Calculated properties

Compound, Space group, System, Functional, Remark, Result
wurtzite-stannite Cu2HgS4Si, -, "Mo(Si) center, 1/4 substitution", r²SCAN+D3(BJ)-ATM, -, total spin magnetic moment of the cell 2 μB; maximum spin magnetic moment on a single atom 1.199 μB
Cd2S5Se2Zn5, R3m, "Va(Zn)^{0} center (site 1 of 5), 42-site supercell", r2SCAN meta-GGA, "doubtful: the moment doesn't fit the electron count, so bands are partly filled on this k-mesh", total spin magnetic moment of the cell 1 μB; maximum spin magnetic moment on a single atom 0.144 μB
C3Si2Ti, Cm, "Va(C)^{0} center (site 4 of 6), 48-site supercell", DFT-LDA, -, total spin magnetic moment of the cell 2 μB; maximum spin magnetic moment on a single atom 0.701 μB
WMoS2Te2, R3m, "Sb substituting for Mo, 1 in 4", rVV10, "doubtful: the moment doesn't fit the electron count, so bands are partly filled on this k-mesh", total spin magnetic moment of the cell 0.556 μB; maximum spin magnetic moment on a single atom 0.072 μB
rutile GeO2, -, "Li(Ge) center, 1/8 substitution", DFT (PBEsol), "doubtful: the moment doesn't fit the electron count, so bands are partly filled on this k-mesh", total spin magnetic moment of the cell 2.651 μB; maximum spin magnetic moment on a single atom 0.318 μB
CrNbO6Sr2, C2/m, "O(i)^{0} center, 30-site supercell", r²SCAN+rVV10, not the ground state, total spin magnetic moment of the cell 9 μB; maximum spin magnetic moment on a single atom 2.470 μB
Ba2NCl, R-3m, "Te substituting for Cl, 1 in 7", r2SCAN meta-GGA, -, total spin magnetic moment of the cell 1 μB; maximum spin magnetic moment on a single atom 0.160 μB
3C-SiC, F-43m, "Nb substituting for Si, 1 in 27", HSE06 hybrid DFT, doubtful, total spin magnetic moment of the cell 0.250 μB; maximum spin magnetic moment on a single atom 0.116 μB
Ba3SrTa2O9, P-3m1, "Ir substituting for Ta, 1 in 4", DFT-LDA, -, total spin magnetic moment of the cell 2 μB; maximum spin magnetic moment on a single atom 1.028 μB
F6GaRu, R-3, "Cu(i)^{0} center, 32-site supercell", r²SCAN+rVV10, -, total spin magnetic moment of the cell 3 μB; maximum spin magnetic moment on a single atom 0.536 μB
B2FeInO6, R-3, "Mg(In) center, 1/7 substitution", HSE06 hybrid DFT, not the ground state, total spin magnetic moment of the cell 34 μB; maximum spin magnetic moment on a single atom 4.234 μB
rhombohedral Bi2Se3, R-3m, "Gd(Bi) center, 1/14 substitution", rVV10, -, total spin magnetic moment of the cell 7 μB; maximum spin magnetic moment on a single atom 6.903 μB
Ba2Cl2NiO10Te4, P-1, "N(O) center (site 5 of 5), 1/20 substitution", BEEF-vdW, "doubtful: the moment doesn't fit the electron count, so bands are partly filled on this k-mesh", total spin magnetic moment of the cell 1.994 μB; maximum spin magnetic moment on a single atom 1.506 μB
CdHg2ZnS4, I-42m, "Sb substituting for S, 1 in 16", r²SCAN+D3(BJ)-ATM, doubtful, total spin magnetic moment of the cell 0.331 μB; maximum spin magnetic moment on a single atom 0.084 μB
Li4MoO5, P-1, "Br(O) center (site 2 of 5), 1/20 substitution", optB86b-vdW, -, total spin magnetic moment of the cell 0.999 μB
Sb3ScSe6, Cm, "Va(Sb)^{0} center (site 1 of 3), 30-site supercell", r²SCAN+D3(BJ), doubtful, total spin magnetic moment of the cell 0.916 μB; maximum spin magnetic moment on a single atom 0.106 μB
Pd7Ru, Fm-3m, "Mn(Ru) center, 1/4 substitution", HSE06 hybrid DFT, doubtful, total spin magnetic moment of the cell 15.34 μB
Sr-åkermanite (Sr2MgSi2O7), P-421m, "Au substituting for Mg, 1 in 4", DFT-LDA, -, total spin magnetic moment of the cell 1 μB; maximum spin magnetic moment on a single atom 0.451 μB
delafossite CuGaO2, R-3m, "Te(Cu) center, dopant: Te, 14.3%", SCAN+rVV10, -, total spin magnetic moment of the cell 1 μB; maximum spin magnetic moment on a single atom 0.201 μB
AuI4O12Rb, P1, "Au(i)^{0} center, 36-site supercell", WC, -, total spin magnetic moment of the cell 1.001 μB; maximum spin magnetic moment on a single atom 0.461 μB
CuSeO4, P-1, "F substituting for O (site 2 of 4), 1 in 24", DFT (PBEsol), doubtful: two programs disagree under PBEsol, total spin magnetic moment of the cell 5 μB
Ge2HfO8Sn, Cmmm, "N(O) center (next to 2 Ge and 1 Hf), 1/32 substitution", DFT-LDA, -, total spin magnetic moment of the cell 1 μB; maximum spin magnetic moment on a single atom 0.556 μB
α-GaN, -, "Re(Ga) center, dopant: Re, 2.78%", r²SCAN+D3(BJ)-ATM, doubtful, total spin magnetic moment of the cell 0.111 μB; maximum spin magnetic moment on a single atom 0.059 μB
F2O3Sr2Ti, P4/nmm, "substitutional vanadium impurity at the Ti site, dopant: V, 25%", PBEsol+SOC, -, total spin magnetic moment of the cell 0.998 μB; maximum spin magnetic moment on a single atom 0.862 μB; highest atom-resolved orbital moment mL in absolute value 0.025 μB
α-O2Pb, -, "Y(Pb) center, 1/8 substitution", vdW-DF2, -, total spin magnetic moment of the cell 1 μB; maximum spin magnetic moment on a single atom 0.096 μB
ordered Ba0.5Sr0.25Ca0.25Te, P2/m, "As(Te) center (next to 3 Ba, 2 Ca and 1 Sr), dopant: As, 4.17%", r²SCAN+rVV10, -, total spin magnetic moment of the cell 1 μB; maximum spin magnetic moment on a single atom 0.597 μB
Mg2Cd3Te5, Cm, "V substituting for Cd (site 1 of 2), 1 in 9", MGGAC, -, total spin magnetic moment of the cell 3 μB; maximum spin magnetic moment on a single atom 2.644 μB
Al2BaBi2O7, R32, "Ge(Bi) center, 1/8 substitution", r²SCAN+D3(BJ)-ATM, -, total spin magnetic moment of the cell 1 μB; maximum spin magnetic moment on a single atom 0.120 μB
CdGa6N2P5, Imm2, small pair separation, r2SCAN meta-GGA, doubtful, total spin magnetic moment of the cell 0.000 μB; pair interaction energy E_int (negative values indicate attraction) -0.626 eV
GaN2Y, P3m1, "Sr(Y) center, 1/9 substitution", BEEF-vdW, -, total spin magnetic moment of the cell 1 μB; maximum spin magnetic moment on a single atom 0.506 μB
NiWO4, P2/c, "Pt substituting for Ni, 1 in 4", vdW-DF, "doubtful: the moment doesn't fit the electron count, so bands are partly filled on this k-mesh", total spin magnetic moment of the cell 4.425 μB; maximum spin magnetic moment on a single atom 1.427 μB
ScGa3Al2N6, R3, "neutral Ga interstitial, 48-atom cell", r²SCAN+rVV10, -, total spin magnetic moment of the cell 0.926 μB; maximum spin magnetic moment on a single atom 0.068 μB